Calculated properties

| formula | space group | method | remark | energy of mixing from W2Mn4GeSi and W2Cr4GeSi in the P4/mmm structure [meV/atom] |
|---|---|---|---|---|
| W₄Mn₃Cr₅Ge₂Si₂ | Fmm2 | DFT-HSE06 | doubtful: it includes the strain energy of another functional's geometry | -133.6 |